| crystal | space group | system | method | remark | formation energy per atom [eV/atom] | measured |
|---|---|---|---|---|---|---|
| Cr5Al2C3 | R-3m | - | r2SCAN meta-GGA | - | -0.06 | - |
| Cs2CdTiO4 | I-4 | - | DFT (PBEsol) | - | -2.09 | - |
| ordered Hf0.5Zr0.5Se1.75Te0.25 | Cm | - | rVV10 | - | -1.23 | - |
| BeMn4Se3Te2 | Imm2 | - | SevenNet-l3i5 (machine-learned potential) | not the ground state | -0.32 | - |
| W2VS5Te | P3m1 | - | rVV10 | - | -0.73 | - |
| NbP | Pnma | - | HSE06 hybrid DFT | - | -0.86 | - |
| In2Te3 | I41md | - | vdW-DF2 | - | -0.28 | In2Te3 (F-43m): formation enthalpy = -47.4 kcal/mol, or -0.411 eV/atom (298 K, combustion calorimetry) |
| Ti3Re8Al | P3m1 | - | DFT (PBEsol) | - | -0.14 | - |
| ordered Na0.5Li0.5TaO3 | R3 | R3 order with 23% unlike pairs | SevenNet-l3i5+D3(BJ) (machine-learned potential) | - | -2.52 | - |
| Ca2Rh | Fm-3m | - | r2SCAN meta-GGA | - | -0.23 | - |
| Zr2V2C3N | R-3m | - | HSE06 hybrid DFT | - | -0.93 | - |
| ordered NaAl0.5Ga0.5Te2 | Pc | - | PET-OMat-S (machine-learned potential) | - | -0.65 | - |
| WNb2S4Se2 | P3m1 | - | DFT-LDA | doubtful: it includes the strain energy of another functional's geometry | -1.06 | - |
| ordered Sn0.75Si0.25 | I-42d | - | HSE06 hybrid DFT | doubtful: it includes the strain energy of another functional's geometry | 0.27 | - |
| LiMgPt3Si | R3m | - | r2SCAN meta-GGA | - | -0.82 | - |
| LaAuInGa2 | Imm2 | - | r2SCAN meta-GGA | - | -0.69 | - |
| Hf5Bi4 | I4/m | - | HSE06 hybrid DFT | - | -0.23 | - |
| Ir5Co2SiGe3 | P3m1 | - | DFT (PBEsol) | - | -0.07 | - |
| Zr5Ge | P-62m | - | DFT-LDA | doubtful: it includes the strain energy of another functional's geometry | -0.18 | - |
| TaCo2Cu | Fm-3m | - | MACE-MPA-0 (machine-learned potential) | - | -0.08 | - |
| Sc2Zn3Si | Fmmm | - | DFT (PBEsol) | - | -0.51 | - |
| ZnAl2SnN4 | Pm | - | RPA@r²SCAN | - | -0.78 | - |
| ordered Sn3PbTe0.5Se3.5 | I4/mmm | - | r2SCAN meta-GGA | - | -0.43 | - |
| IrPt2Cu3 | Pmmm | - | DFT (PBEsol) | - | -0.01 | - |